r2SCAN meta-GGA predicts that Ba2Au4Zn3Ge (space group P-4m2) has a plasma frequency of 3.63 eV, a rms Fermi velocity of 5.62 ×10⁵ m/s, a resistivity times mean free path of 22.4 ×10⁻¹⁶ Ω m², a lowest plasma frequency of 2.37 eV, a highest plasma frequency of 4.12 eV and a resistivity times mean free path along best axis of 17.4 ×10⁻¹⁶ Ω m².